First-principles data

At the HSE06 level, Ti substituting for In in a sheet of InCl3 (1 in 8) shows an electron affinity of 4.4 eV.